SiGe (space group Pmma) (-2.4% uniaxial strain along [001], other dimensions held) was studied in Tersoff (force field), where its strain energy equals 5.450 meV/atom and its σ_uniaxial (tensile > 0) equals -3.458 GPa.
Within PET-MAD-S 1.6 (machine-learned potential), PdAu (space group R-3m) ((10-10) biaxial strain, ε = +2.4%) is found to have a strain energy of 7.841 meV/atom and a mean in-plane stress σ_∥ (positive = tensile) of 3.317 GPa.